interstitial H at the Σ5 (310)[001] symmetric tilt grain boundary in bcc Mo, 0.31 nm² of GB area per H atom, stretched perpendicular to the GB plane at 0 K, in-plane lattice parameters fixed, bicrystal of 52 sites, 5.2 Å minimum width, GBs 13 Å apart, strain measured from the undoped bicrystal length, tension taken as positive | RPBE (remark: not fully relaxed) | σnn(ε = 12%): 12.6 GPa